Task: estimate the LDA result for a sheet of SnS2.
Answer: ionization potential 6.89 eV

Q: What does PBE+D3(BJ) give for a freestanding sheet of MoSSe (bilayer, parallel stacking, Se over S) (remark: doubtful)?
A: The ionization potential is 5.98 eV.

Q: What does PBE+D3(BJ) give for a freestanding sheet of dibismuth triselenide (double layer, interlayer rotation 180°, Se–Se eclipsed across the interface)?
A: The ionization potential is 5.68 eV.

Task: estimate the rev-vdW-DF2 result for a sheet of CoBr2 (two layers, turned 180°, Br over a deeper Br) (remark: doubtful: the run may have ended in a false, metastable or unconverged electronic or spin state).
Answer: ionization potential 6.02 eV

Task: estimate the HSE06@PBE result for a freestanding sheet of cadmium dichloride (double layer, interlayer rotation 180°, Cl–Cl eclipsed across the interface).
Answer: ionization potential 8.91 eV

Q: What does SCAN give for a freestanding sheet of indium(II) selenide?
A: The ionization potential is 6.25 eV.

Task: estimate the r²SCAN result for a freestanding sheet of molybdenum(IV) telluride.
Answer: ionization potential 5.00 eV

Task: estimate the LDA result for a sheet of GaS (two layers, parallel, S over S).
Answer: ionization potential 6.22 eV

Q: What does r²SCAN+D3(BJ) give for a freestanding sheet of Bi$_2$SeTe$_2$ (remark: doubtful)?
A: The ionization potential is 6.11 eV.

Task: estimate the r²SCAN result for a freestanding sheet of ZrSeTe (bilayer, parallel stacking, Te over Se) (remark: doubtful: the smearing may have much effect on the result).
Answer: ionization potential 5.58 eV

Task: estimate the PBE result for a freestanding sheet of WSSe (2L, θ = 180°, S atop Se) (remark: doubtful).
Answer: ionization potential 4.26 eV

Task: estimate the HSE06 result for a freestanding sheet of tungsten(IV) telluride (bilayer, parallel stacking, Te over W) (remark: doubtful: the step to a band edge, which was taken from another method's bands, may not hold here).
Answer: ionization potential 5.04 eV

Task: estimate the r²SCAN result for a freestanding sheet of tungsten(IV) sulfide (bilayer, parallel stacking, S over W) (remark: doubtful).
Answer: ionization potential 5.46 eV

Task: estimate the rVV10 result for a sheet of WSeTe (remark: doubtful).
Answer: ionization potential 4.72 eV

Q: What does PBE+D3(BJ) give for a freestanding sheet of WSTe (remark: doubtful)?
A: The ionization potential is 4.36 eV.

Q: What does LDA give for a freestanding sheet of moly disulfide (two stacked monolayers, same orientation, sulfur over hollow sites) (remark: doubtful)?
A: The ionization potential is 5.57 eV.

Task: estimate the HSE06 result for a freestanding sheet of InSbSe$_2$Te (remark: doubtful).
Answer: ionization potential 5.96 eV

Q: What does LDA give for a freestanding sheet of Sb$_2$SeTe$_2$ (2L, θ = 180°, Se atop Te) (remark: doubtful)?
A: The ionization potential is 4.68 eV.

Q: What does PBE+D3(BJ)-ATM give for a freestanding sheet of MoSTe (two stacked monolayers, same orientation, tellurium over hollow sites) (remark: doubtful)?
A: The ionization potential is 5.85 eV.

Task: estimate the HSE06 result for a freestanding sheet of ordered In$_{0.5}$Ga$_{0.5}$Se (2L, θ = 180°, Se atop In) (remark: doubtful).
Answer: ionization potential 6.18 eV

Q: What does HSE06@PBE give for a freestanding sheet of gallium monotelluride (bilayer, one layer rotated by 180°, Te at the hollow site)?
A: The ionization potential is 5.05 eV.

Task: estimate the HSE06@PBE result for a freestanding sheet of indium(II) sulfide (2L, θ = 180°, S atop In).
Answer: ionization potential 6.57 eV

Task: estimate the r²SCAN result for a freestanding sheet of platinum(IV) selenide (double layer, interlayer rotation 180°, Se–Se eclipsed across the interface).
Answer: ionization potential 5.63 eV

Q: What does HSEsol give for a freestanding sheet of BiSbSe$_2$Te (bilayer, parallel stacking, Se over Te) (remark: doubtful)?
A: The ionization potential is 5.64 eV.